First-principles data

## trisilylamine adsorbed on α-quartz SiO2(0001) with 9.7 geminal silanols per nm², coverage 0.70 × 10¹⁴ cm⁻², molecular state
rev-vdW-DF2//r2SCAN+rVV10 results
remark: the same calculation in r2SCAN+rVV10 missed its lab check
binding energy to the surface (negative if bound): -0.41 eV

## hydroxyl-covered (0001) face of alpha-Al2O3 bearing 15.3 bridged OH groups per square nanometre, surface O atom (bonded to 2 Al, and to Al of the adsorbate; accepting an H bond from O; level with the adsorbate-free surface's top heavy atom) beside the adsorbed product of the step O-H* + AlMe3 → O-AlMe2* + CH4, coverage 0.73 × 10¹⁴ cm⁻²
r2SCAN on r2SCAN+rVV10 geometries results
remark: the product may have lower forms
Bader effective charge of oxygen in the ground state: -1.65 e
final-state Bader charge of O, including the core-hole charge: -0.93 e